{"formula": "amorphous indium gallium oxide with an atomic In:Ga ratio of 1:1", "case": "O atom (neighbours Ga at 1.84 Å (which has 2 O), Ga at 1.86 Å (4 O), In at 2.15 Å (6 O); 2.94 Å from the defect) at an O vacancy holding one H (charge 0; as H on metal; the missing O was bonded to 3 In and 1 Ga; nearest metals Ga at 1.7 Å, In at 2.2 Å, In at 2.7 Å, In at 2.8 Å and Ga at 3.5 Å)", "xc": "HSE06 on r2SCAN geometries", "remark": "a learned potential made the glass; this form is never the stable one in HSE06", "net s spin on the atom (in its PAW sphere) [electrons]": 0.008, "net p spin on the atom (in its PAW sphere) [electrons]": 0.045}
{"formula": "amorphous Ga-Zn oxide (Ga:Zn = 5:1)", "case": "Ga atom (neighbours O at 1.83, 1.86 and 2.02 Å; H at 1.95 Å; nearest metal Ga at 2.59 Å; 1.85 Å from the defect) with the most spin in its sphere at an O vacancy holding one H (charge 0; as H on metal; the missing O was bonded to 3 Ga; nearest metals Ga at 1.8 Å, Ga at 1.9 Å, Ga at 2.5 Å, Ga at 3.0 Å and Zn at 3.0 Å)", "xc": "LAK on r2SCAN geometries", "remark": "a learned potential made the glass; this form is never the stable one in HSE06", "net s spin on the atom (in its PAW sphere) [electrons]": 0.082, "net p spin on the atom (in its PAW sphere) [electrons]": 0.104, "net d spin on the atom (in its PAW sphere) [electrons]": 0.012}
{"formula": "InGaZnO4 quenched into the amorphous state at 3 K ps⁻¹", "case": "In atom (neighbours O at 2.05, 2.14, 2.15, 2.15 and 2.31 Å; nearest metal Zn at 2.97 Å; 2.11 Å from the defect) with the most spin in its sphere at an O vacancy with one H 2.5 Å away (charge 0; as H on metal; the missing O was bonded to 3 In; the metals nearest to the vacant site are In at 2.1 Å, In at 2.1 Å, In at 2.2 Å, Zn at 2.9 Å and Ga at 3.5 Å)", "xc": "LAK on r2SCAN geometries", "remark": "a learned potential made the glass; it may ionize in a larger cell; this form is never the stable one in HSE06", "net s spin on the atom (in its PAW sphere) [electrons]": 0.037, "net p spin on the atom (in its PAW sphere) [electrons]": 0.037, "net d spin on the atom (in its PAW sphere) [electrons]": 0.011}
{"formula": "amorphous oxide with a metal composition of In:Ga:Zn = 5:1:6", "case": "H atom (neighbours Zn at 1.58 Å (which has 3 O), In at 2.00 Å (4 O); nearest O at 2.45 and 2.76 Å) at an O vacancy holding one H (charge 0; as H on metal; the missing O was bonded to 2 In and 2 Zn; nearest metals In at 1.7 Å, In at 2.1 Å, Zn at 2.5 Å, Zn at 2.7 Å and Zn at 2.9 Å)", "xc": "LAK on r2SCAN geometries", "remark": "a learned potential made the glass; it may ionize in a larger cell; this form is never the stable one in HSE06", "net s spin on the atom (in its PAW sphere) [electrons]": 0.016}
{"formula": "amorphous In-Ga-Zn oxide (In:Ga:Zn = 2:3:1)", "case": "In atom (neighbours O at 2.12, 2.15, 2.17, 2.21 and 2.38 Å; H at 2.08 Å; nearest metal Ga at 2.92 Å; 2.08 Å from the defect) at an O vacancy with one H 3.3 Å away (charge 0; as H on metal; the missing O was bonded to 2 In, 1 Ga and 1 Zn; the metals nearest to the vacant site are In at 1.9 Å, In at 2.0 Å, In at 2.6 Å, In at 2.8 Å and Ga at 3.4 Å)", "xc": "r2SCAN", "remark": "a learned potential made the glass; this form is never the stable one in HSE06", "net s spin on the atom (in its PAW sphere) [electrons]": 0.001, "net p spin on the atom (in its PAW sphere) [electrons]": 0.000, "net d spin on the atom (in its PAW sphere) [electrons]": 0.000}
{"formula": "amorphous oxide with a metal composition of In:Ga:Zn = 4:2:3", "case": "Zn atom (neighbours O at 1.92, 2.01 and 2.14 Å; nearest metal Zn at 2.68 Å; 3.04 Å from the defect) with the most spin in its sphere at an O vacancy holding one H (charge 0; as H on metal; the missing O was bonded to 3 In; nearest metals In at 2.0 Å, In at 2.0 Å, In at 2.3 Å, Zn at 2.8 Å and Zn at 3.0 Å)", "xc": "r2SCAN", "remark": "a learned potential made the glass; it may ionize in a larger cell; this form is never the stable one in HSE06", "net s spin on the atom (in its PAW sphere) [electrons]": 0.115, "net p spin on the atom (in its PAW sphere) [electrons]": 0.066, "net d spin on the atom (in its PAW sphere) [electrons]": -0.007}
{"formula": "amorphous Ga2O3", "case": "Ga atom (neighbours O at 1.82, 1.85, 1.88 and 1.88 Å; nearest metal Ga at 2.90 Å; 3.18 Å from the defect) at an O vacancy with one H 2.5 Å away (charge 0; as H on metal; the missing O was bonded to 3 Ga; the metals nearest to the vacant site are Ga at 1.8 Å, Ga at 1.8 Å, Ga at 2.5 Å, Ga at 3.1 Å and Ga at 3.4 Å)", "xc": "HSE06 on r2SCAN geometries", "remark": "a learned potential made the glass; this form is never the stable one in HSE06", "net s spin on the atom (in its PAW sphere) [electrons]": 0.004, "net p spin on the atom (in its PAW sphere) [electrons]": 0.005, "net d spin on the atom (in its PAW sphere) [electrons]": 0.001}
{"formula": "amorphous oxide with a metal composition of In:Ga:Zn = 4:1:1", "case": "O atom (neighbours Ga at 1.91 Å (which has 5 O), Ga at 2.05 Å (4 O), In at 2.10 Å (5 O), In at 2.24 Å (6 O); 2.73 Å from the defect) at an O vacancy with one H 2.0 Å away (charge 0; as H on metal; the missing O was bonded to 3 In and 1 Zn; the metals nearest to the vacant site are In at 1.9 Å, Ga at 1.9 Å, In at 2.5 Å, In at 3.0 Å and Zn at 3.0 Å)", "xc": "r2SCAN", "remark": "a learned potential made the glass; the structure isn't a minimum in HSE06; it may ionize in a larger cell; this form is never the stable one in HSE06", "net s spin on the atom (in its PAW sphere) [electrons]": 0.003, "net p spin on the atom (in its PAW sphere) [electrons]": 0.035}
{"formula": "amorphous indium gallium oxide with an atomic In:Ga ratio of 3:1", "case": "Ga atom (neighbours O at 1.85, 1.85 and 1.91 Å; nearest metal In at 3.16 Å; 1.86 Å from the defect) with the most spin in its sphere at an O vacancy with one H 2.6 Å away (charge 0; as H on metal; the missing O was bonded to 2 In and 1 Ga; the metals nearest to the vacant site are Ga at 1.9 Å, In at 2.3 Å, In at 2.3 Å, Ga at 3.0 Å and In at 3.4 Å)", "xc": "HSE06 on r2SCAN geometries", "remark": "a learned potential made the glass; this form is never the stable one in HSE06", "net s spin on the atom (in its PAW sphere) [electrons]": 0.115, "net p spin on the atom (in its PAW sphere) [electrons]": 0.113, "net d spin on the atom (in its PAW sphere) [electrons]": 0.004}
{"formula": "amorphous oxide with a metal composition of In:Ga:Zn = 1:1:4", "case": "In atom (neighbours O at 2.10, 2.11, 2.12, 2.15 and 2.23 Å; nearest metal Zn at 2.98 Å; 4.83 Å from the defect) at an O vacancy holding one H (charge 0; as H on metal; the missing O was bonded to 1 Ga and 2 Zn; nearest metals Zn at 1.7 Å, Ga at 1.8 Å, Zn at 2.1 Å, Zn at 3.1 Å and Zn at 3.2 Å)", "xc": "LAK on r2SCAN geometries", "remark": "a learned potential made the glass; it may ionize in a larger cell; this form is never the stable one in HSE06", "net s spin on the atom (in its PAW sphere) [electrons]": 0.004, "net p spin on the atom (in its PAW sphere) [electrons]": 0.002, "net d spin on the atom (in its PAW sphere) [electrons]": 0.001}
{"formula": "amorphous indium zinc oxide with an atomic In:Zn ratio of 2:1", "case": "O atom (neighbours In at 2.12 Å (which has 5 O), In at 2.13 Å (3 O), Zn at 2.19 Å (5 O), In at 2.23 Å (6 O); 2.92 Å from the defect) at an O vacancy with one H 2.7 Å away (charge 0; as H on metal; the missing O was bonded to 3 In; the metals nearest to the vacant site are In at 1.7 Å, Zn at 2.4 Å, In at 2.5 Å, Zn at 2.5 Å and Zn at 3.2 Å)", "xc": "HSE06 on r2SCAN geometries", "remark": "a learned potential made the glass; the structure isn't a minimum in HSE06; it may ionize in a larger cell; this form is never the stable one in HSE06", "net s spin on the atom (in its PAW sphere) [electrons]": 0.003, "net p spin on the atom (in its PAW sphere) [electrons]": 0.034}
{"formula": "amorphous gallium zinc oxide with an atomic Ga:Zn ratio of 2:1", "case": "Zn atom (neighbours O at 1.88, 1.93 and 1.94 Å; nearest metal Ga at 2.84 Å; 2.52 Å from the defect) at an O vacancy (charge +1; the missing O was bonded to 2 Ga and 1 Zn; nearest metals Ga at 1.9 Å, Zn at 2.5 Å, Zn at 2.9 Å, Ga at 3.2 Å and Ga at 3.5 Å)", "xc": "LAK on r2SCAN geometries", "remark": "a learned potential made the glass; this form is never the stable one in HSE06", "net s spin on the atom (in its PAW sphere) [electrons]": 0.004, "net p spin on the atom (in its PAW sphere) [electrons]": 0.006, "net d spin on the atom (in its PAW sphere) [electrons]": 0.011}
{"formula": "amorphous oxide with a metal composition of In:Ga:Zn = 1:3:6", "case": "O atom (neighbours Ga at 1.91 Å (which has 3 O), Zn at 1.93 Å (4 O), Zn at 2.00 Å (4 O), Zn at 2.00 Å (4 O); 3.81 Å from the defect) at an O vacancy holding one H (charge 0; as H on metal; the missing O was bonded to 1 In, 1 Ga and 1 Zn; nearest metals Ga at 2.1 Å, Zn at 2.2 Å, In at 2.2 Å, Zn at 3.3 Å and Zn at 3.5 Å)", "xc": "LAK on r2SCAN geometries", "remark": "a learned potential made the glass; it may ionize in a larger cell; this form is never the stable one in HSE06", "net s spin on the atom (in its PAW sphere) [electrons]": 0.008, "net p spin on the atom (in its PAW sphere) [electrons]": 0.048}
{"formula": "amorphous oxide with a metal composition of In:Ga:Zn = 1:1:2", "case": "Zn atom (neighbours O at 1.94, 2.01, 2.04 and 2.07 Å; nearest metal Zn at 2.89 Å; 5.28 Å from the defect) at an O vacancy (charge +1; the missing O was bonded to 2 Ga and 1 Zn; nearest metals Ga at 1.9 Å, Zn at 2.3 Å, Ga at 2.4 Å, Zn at 3.1 Å and Ga at 3.5 Å)", "xc": "r2SCAN", "remark": "a learned potential made the glass; this form is never the stable one in HSE06", "net s spin on the atom (in its PAW sphere) [electrons]": 0.006, "net p spin on the atom (in its PAW sphere) [electrons]": 0.004, "net d spin on the atom (in its PAW sphere) [electrons]": 0.001}
{"formula": "amorphous oxide with a metal composition of In:Ga:Zn = 1:4:1", "case": "In atom (neighbours O at 2.12, 2.13, 2.18, 2.19, 2.25 and 2.43 Å; nearest metal Ga at 3.33 Å; 4.85 Å from the defect) at an O vacancy holding one H (charge 0; as H on metal; the missing O was bonded to 3 Ga and 1 Zn; nearest metals Ga at 1.7 Å, Ga at 1.9 Å, Ga at 2.5 Å, Zn at 2.7 Å and Ga at 3.6 Å)", "xc": "LAK on r2SCAN geometries", "remark": "a learned potential made the glass; it may ionize in a larger cell; this form is never the stable one in HSE06", "net s spin on the atom (in its PAW sphere) [electrons]": 0.008, "net p spin on the atom (in its PAW sphere) [electrons]": 0.003, "net d spin on the atom (in its PAW sphere) [electrons]": 0.001}
{"formula": "amorphous oxide with a metal composition of In:Ga:Zn = 2:1:2", "case": "In atom (neighbours O at 2.05, 2.08, 2.09 and 2.09 Å; nearest metal Zn at 3.15 Å; 4.49 Å from the defect) at an O vacancy with one H 3.6 Å away (charge 0; as H on metal; the missing O was bonded to 1 In, 1 Ga and 1 Zn; the metals nearest to the vacant site are In at 1.9 Å, In at 2.0 Å, In at 2.1 Å, In at 3.3 Å and In at 3.8 Å)", "xc": "HSE06 on r2SCAN geometries", "remark": "a learned potential made the glass; this form is never the stable one in HSE06", "net s spin on the atom (in its PAW sphere) [electrons]": 0.004, "net p spin on the atom (in its PAW sphere) [electrons]": 0.002, "net d spin on the atom (in its PAW sphere) [electrons]": 0.001}